## amorphous GaZnO_x (Ga/Zn = 1/5), Zn atom (bonded to 4 O and 1 H; to 4 O without the defect; 1.78 Å from the defect) at interstitial H (charge -1; as H on metal; nearest metals Zn at 1.8 Å, Zn at 1.8 Å, Zn at 2.6 Å, Zn at 2.8 Å and Zn at 2.8 Å)
r2SCAN results
remark: such values missed their lab check; a learned potential made the glass; usually not the lowest form at this charge
electric quadrupole interaction constant C_Q(⁶⁷Zn): 17.8 MHz
asymmetry parameter η of the electric field gradient tensor: 0.16

## pristine TiN(100), band of the antisymmetric C-H stretch of CH3 bonded to Si (4 modes per cell) at the reacting site after the step SiMe3Cl → SiMe3* + Cl*, cell area 1.2 nm²
r2SCAN+rVV10 results
remark: not checked against measurements; the product may have lower forms
infrared intensity per cell for polarization perpendicular to the surface: 6.5 km/mol

## SiO2 on the polar faces of 4H-SiC (model 3), O atom (bonded to 2 Si at 1.64 to 1.66 Å with an angle of 135°; 2.6 Å from the defect's centre; 1.7 Å into the amorphous SiO2 from the interface at the C face (000-1) of 4H-SiC) at an O vacancy (charge 0; 1.7 Å into the amorphous SiO2 from the interface at the C face (000-1) of 4H-SiC) in a stack
r2SCAN ΔSCF on HSE06 geometries results
remark: atoms' shifts narrowly missed their lab check; one small model of the interface
O 1s chemical shift from the average binding energy in the bulk-like region of the amorphous SiO2 in the absence of the defect: -0.76 eV

## clean titanium (0001) surface, ordered monolayer of the carboxylic acid C9H18O2 (R-COOH → RCOO* + ½ H2, R = octyl)
optB88-vdW on rev-vdW-DF2 geometries results
remark: this kind of calculation missed its lab check; r2SCAN+rVV10's magnetism here may be an artefact; at one density or more, a carboxylate has bent over, and binds through its carbon too; at one density or more, without spin, though the layer may be magnetic
most stable coverage by energy per molecule (among 3.85, 4.49 and 5.39): 4.49 molecules/nm²

## bilayer of GaSe-type Ga2SSe (S-Ga-Ga-Se from the bottom) on H-MoTe2 sliding from AbA BccB to AbA CaaC stacking, registry given bottom first, anions in caps, strained to a shared lattice constant a
optB86b-vdW results
remark: not checked against measurements; sensitive to the choice of valence shells
interlayer binding energy (in AbA BccB stacking): 21.48 meV/Å²
sliding barrier (out of AbA BccB stacking): 22.58 meV per unit cell
sliding barrier per area (out of AbA BccB stacking): 2.016 meV/Å²
sliding barrier (out of AbA CaaC stacking): 10.04 meV per unit cell
peak interlayer shear stress (out of AbA BccB stacking): 445 MPa

## amorphous GaZnO_x (Ga/Zn = 5/1), O atom (neighbours Ga at 1.93 Å (which has 4 O), Ga at 1.95 Å (5 O), Ga at 1.95 Å (3 O), Zn at 2.37 Å (6 O); 2.67 Å from the defect) at an O vacancy (charge 0; the missing O was bonded to 3 Ga; nearest metals Ga at 1.5 Å, Ga at 1.6 Å, Ga at 2.8 Å, Ga at 3.1 Å and Ga at 3.7 Å)
LAK with a full core hole on r2SCAN geometries results
remark: such values missed their lab check; a learned potential made the glass
O K-edge absorption onset shift relative to the same atom without the defect: 0.17 eV
O K-edge absorption centroid shift relative to the same atom without the defect: -0.09 eV

## α-quartz SiO2(0001), fully dehydroxylated, Si–O–Si bridged, etch step (*O)2SiF2 + HCl(g) → (*O)SiClF2 + *OH (HCl breaking the Si-O back bond; once the site has reacted with 2 HF), 1.44 nm² surface cell
r2SCAN+rVV10 results
remark: charges from the smooth valence density
partial charge (Bader) on the reacting silicon at the transition state: 3.23 e
partial charge (Bader) on the reacting oxygen at the transition state: -1.55 e
partial charge (Bader) on the reacting chlorine at the transition state: -0.60 e
partial charge (Bader) on the reacting hydrogen at the transition state: 0.57 e

## an N vacancy near the interface of Al2SiO5 on GaN(0001), 0.8 Å into the GaN from interface 2, the N face, (000-1), of GaN against Al2SiO5, total charge +2, reaction: H in the N vacancy → the vacancy + H on a nearby anion
HSE06 results
remark: one path at one site in one model; may include a change elsewhere in the stack; not checked against measurements
activation energy of the forward reaction: 2.12 eV
backward barrier: 0.48 eV
E_FS − E_IS: 1.64 eV

## AlI3 adsorbed on Al-terminated θ-CuAl2(001) precovered with 2.2 acac per nm², 1.83 nm² cell, acac: acetylacetonate
r2SCAN+rVV10//rev-vdW-DF2 results
remark: the same calculation in rev-vdW-DF2 missed its lab check on clean surfaces; the layer rearranges into a higher form than its reference, and a lower one may exist; an adsorbed state may be short-lived; the layer has a lower arrangement that the search missed; the clean surface's cell may differ in width
coverage-induced change in adsorption energy from the clean surface (positive if weaker): 0.75 eV

## TaC [Fm-3m], V on Ta's site
optB86b-vdW on r2SCAN geometries results
remark: not checked against measurements
solution energy of V relative to bulk V and bulk Ta: 0.51 eV

## stepped Ir(100) surface with a single Ta adatom at a close-packed step
transition-state theory on RPBE with r2SCAN+rVV10's prefactor results
remark: the same calculation in r2SCAN+rVV10 missed its lab check on barriers; the prefactor is assumed, and may be tenfold off
step-edge exchange rate per path for adatom descent at 25 °C: 3.1e-08 s⁻¹
step-edge exchange rate per path for adatom descent at 100 °C: 0.00031 s⁻¹
step-edge exchange rate per path for adatom descent at 250 °C: 11 s⁻¹
step-edge exchange rate per path for adatom descent at 400 °C: 3700 s⁻¹

## CH3OH* → CH2OH* + H* on acac-precovered Mo(110) (2.3 acac/nm²), 1.75 nm² cell, acac: acetylacetonate
harmonic transition-state theory on r2SCAN+rVV10//rev-vdW-DF2 results
remark: the same calculation in rev-vdW-DF2 missed its lab check on clean surfaces' barriers; the layer has a lower arrangement that the search missed; the barrier may be too high, as the path starts above the reactants' lowest state
log10 of the forward rate coefficient in s⁻¹ at 200 °C: 2.3
log10 of the forward rate coefficient in s⁻¹ at 300 °C: 4.1
log10 of the forward rate coefficient in s⁻¹ at 400 °C: 5.4
log10 of the reverse rate coefficient in s⁻¹ per surface site at 300 °C, for unit coverages of the reacting species: -0.1

## ordered AlSb0.75As0.25 [P-43m, no. 215], chlorine atom occupying an antimony lattice site, ordered alloy
r2SCAN+rVV10 results
net atomic charge of Cl from Bader analysis, defect charge state +2: -0.92 e
net atomic charge of Cl from Bader analysis, defect charge state 0: -0.96 e

## water-induced Si–Ge bond scission in aqueous Si(GeH3)(OH)2-GeH3 (a molecular model of SiGe), no additional explicit waters, 1 M etchant, direct pathway without adduct formation
PBE0-D3(BJ)/SMD//B3LYP-D4 results
remark: this method missed its lab check; the change with temperature is unreliable; ωB97M-V's barriers for Ge and SiGe are far above those from measured etch rates
log10 of the Eyring rate constant per bond (s⁻¹) in pure water at 80 °C: -6.9
log10 of the Eyring rate constant per bond (s⁻¹) in pure water at 160 °C: -4.0

## titanium segregated at the Cu(111)∥Mo(110) coincidence interface, most compressed Cu site substituted, 1.11 nm² of interface per solute atom, supercell of 10:8 surface unit cells, rotated 5.3°, strain on Mo 0.3% and -1.7%
r2SCAN results
remark: not checked against measurements; an idealized interface, with no sites tried inside the Mo
segregation energy relative to a substitutional site in bulk Cu (negative = favorable segregation): -0.10 eV

## otherwise H-covered diamond(111), reaction NH2* → NH* + H* (decomposition of an adsorbed fragment; the group's H moves to a surface C atom that is two bonds from its site) at two neighbouring top atoms (C-NH2 and bare C), 0.88 nm² cell
rev-vdW-DF2//r2SCAN+rVV10 results
remark: not checked against measurements
reaction energy ΔE: 0.04 eV

## F/Au(111) with 20.6 F atoms nm⁻² adsorbed on the originally clean surface, 0.87 nm² surface cell
r2SCAN+rVV10 results
remark: a rebuilt layer, which a real surface needn't reach
mean q_Bader(Au) before modification, lifted surface Au bonded to 4 added F atoms: -0.03 e
Bader charge after modification (mean), lifted surface Au bonded to 4 added F: 1.53 e
average length of the intact Au–Au back bonds before surface modification, for a lifted surface Au that binds 4 added F: 2.899 Å
mean interatomic distance r(Au–Au) in the intact back bonds once the surface is modified, for a lifted surface Au with 4 added F attached: 3.515 Å

## interstitial H near the a-HfO2/a-SiO2 interface, d = 4.0 Å from interface 1 into a-HfO2, bonding: 1 O (q = +2), 3 Hf (q = -1)
r2SCAN results
remark: one site in one model; one charge is only metastable; the glass itself may hold the carrier; the H stays a proton, with its electrons on the stack's own atoms; the same calculation in HSE06 missed its lab check
ε(+1/0) − E_VBM, a-HfO2: 4.78 eV

## hydroxylated MgO(111), bridging OH density 13.1/nm², band of the antisymmetric Si-C stretch of CH3 bonded to Si (mixed with the rock of CH3 bonded to Si; one mode per cell) at the reacting site after the step O-H* + SiMe3(NMe2) → O-SiMe3* + HNMe2, cell area 0.9 nm²
r2SCAN+rVV10 results
remark: the product may have lower forms
relative weight of the specified vibration in the band: 71 %

## amorphous multicomponent oxide with In, Ga and Zn cations in a mole ratio of 2:1:3, O atom (neighbours Zn at 1.89 Å (which has 3 O), Ga at 1.90 Å (5 O), In at 2.12 Å (6 O)), quenched structure 7, no defects, broadening of 1 eV, energy axis shifted so the ZnO peak matches experiment
LAK with a full core hole on r2SCAN geometries results
remark: such values missed their lab check; a learned potential made the glass
E_onset (O K-edge, σ = 0.25 Mb): 531.64 eV
normalized first moment of the O K-edge XAS spectrum over 528–548 eV: 538.44 eV
oxygen K-edge absorption peak energy (1st of 4 peaks): 533.0 eV
energy of the 2nd of 4 maxima in the oxygen K-edge X-ray absorption spectrum: 536.2 eV
O K-edge absorption peak energy (3rd of 4 peaks): 538.3 eV
O K-edge XAS peak position (4th of 4 peaks): 546.8 eV

## Al3Ni2 [P-3m1, no. 164], calcium atom occupying an aluminum lattice site, most stable of the symmetry-inequivalent sites
RPBE on r2SCAN geometries results
remark: not checked against measurements
solution energy of Ca relative to bulk Ca and bulk Al: 2.37 eV

## amorphous In-Ga-Zn oxide (In:Ga:Zn = 2:3:1), hydroxyl's H at interstitial H (charge -1; with two electrons trapped on metals)
r2SCAN results
remark: such values missed their lab check, which had only other elements; a learned potential made the glass; some sites may ionize in a larger cell; some sites aren't minima in HSE06; some sites include a lasting rearrangement of the glass; most sites are probably less stable than at charge +1
magnitude of the ²H NQCC C_Q, 34-site average: 0.223 MHz
lowest absolute value of C_Q(²H) across 34 sites: 0.115 MHz
maximum magnitude of the ²H quadrupolar coupling constant C_Q over 34 sites: 0.294 MHz
²H NQCC (C_Q) magnitude scatter (1σ, N = 34 sites): 0.049 MHz
²H NQCC magnitude abs(C_Q), averaged over the 3 sites where its O is bonded to 2 Ga: 0.226 MHz
site-averaged ²H NMR quadrupolar coupling magnitude C_Q (6 sites whose oxygen is bonded to 2 indium and 1 gallium neighbours): 0.226 MHz

## monoclinic hafnium oxide, bromine atom occupying an oxygen lattice site, charge +2, spin 1/2, on the O site with 3 Hf at a mean 2.08 Å, about C1 symmetry, nucleus: Br with 2 O at 2.34 to 2.55 Å and 4 Hf at 2.52 to 3.00 Å, part of the defect, 2.34 Å from the atom with the most spin
HSE06 results
remark: this charge is never the stable one; the isotropic part lacks core polarization
principal ⁷⁹Br hyperfine value (smallest in size): -106 MHz
principal ⁷⁹Br hyperfine value (middle in size): -107 MHz
principal ⁷⁹Br hyperfine value (largest in size): 794 MHz

## zinc telluride (ZnTe), antimony atom occupying a zinc lattice site, M_tot = 1 μ_B at q = +2, M_tot = 0 μ_B at q = +1
r2SCAN results
remark: one charge would lose its carrier to a band; this method missed its lab check
(2+/1+) charge transition level above the VBM: -0.14 eV
(2+/1+) charge transition level below the CBM: 1.94 eV